First-principles data

Q: What does r²SCAN+rVV10 give for monoclinic Bi3SbS6 in P21/m?
A: The electrons per atom (filled shells, S 3p) is 4.6 and the band centre from the valence band top (filled shells, S 3p) is -2.33 eV.